With r2SCAN+rVV10, we obtain for BeO(10$\bar{1}$0) [P6$_3$mc] on InP(100) [F$\bar{4}$3m] a work of separation W$_{sep}$ of 0.802 J/m², a d$_{min}$ (film–substrate) of 2.22 Å and an interface dipole (ID) of -0.201 eV. Calculations on I4/mmm In(101) on I41/a BaWO4(101), fit 3 with r2SCAN+rVV10 (remark: this method failed a lab check: work of separation) yield a work of separation W$_{sep}$ of 0.378 J/m².